Co23Rh24PtAs24 (No. 6); r2SCAN meta-GGA; shear modulus μ 58 GPa; E 160 GPa